DFT results

ordered AlAs<sub>0.8</sub>Sb<sub>0.2</sub> (space group I-4), under uniaxial strain of +1.6% in the [001] direction, other dimensions fixed / r2SCAN / ⟨d<sub>NN</sub>⟩: 2.493 Å / shortest As–X distance (X in the first shell): 2.473 Å / distance from arsenic to the furthest atom in its first coordination sphere: 2.488 Å
AlZn<sub>3</sub> (space group R-3m), keeping the Au<sub>3</sub>Al lattice / r2SCAN / ⟨d<sub>NN</sub>⟩: 2.737 Å / average distance from the Zn site to its 12 nearest neighbors: 2.910 Å
Föppl-structure LiO, under uniaxial strain of -1.5% in the [11-20] direction, other dimensions fixed / r2SCAN / ⟨d<sub>NN</sub>⟩: 1.775 Å / shortest O–X distance (X in the first shell): 1.537 Å / distance from oxygen to the furthest atom in its first coordination sphere: 1.537 Å
L10 NiFe (space group P4/mmm), +3.6% shear strain between [001] and [100] / r2SCAN / ⟨d<sub>NN</sub>⟩: 2.473 Å / shortest Fe–X distance (X in the first shell): 2.473 Å / distance from iron to the furthest atom in its first coordination sphere: 2.537 Å
ZnSr<sub>2</sub>O<sub>3</sub> (space group Immm), keeping the Ca<sub>2</sub>ZnO<sub>3</sub> lattice / HSE06 / ⟨d<sub>NN</sub>⟩: 2.223 Å / average distance from the Sr site to its 6 nearest neighbors: 2.387 Å
TeO2 (space group C2), +3% biaxial strain in the (100) plane, other dimensions held / r2SCAN / ⟨d<sub>NN</sub>⟩: 1.881 Å / shortest Te–X distance (X in the first shell): 1.841 Å / distance from tellurium to the furthest atom in its first coordination sphere: 1.979 Å
ZnCd<sub>4</sub>Se<sub>2</sub>Te<sub>3</sub> (space group R3m), keeping the Hg<sub>4</sub>ZnSe<sub>2</sub>Te<sub>3</sub> lattice / r2SCAN / ⟨d<sub>NN</sub>⟩: 2.712 Å / average distance from the Cd site to its 4 nearest neighbors: 2.768 Å
SnV3CGe3 (space group P3m1), on the lattice of SnSi3CGe3 / r2SCAN / ⟨d<sub>NN</sub>⟩: 2.239 Å / mean first-shell distance at the V site: 2.340 Å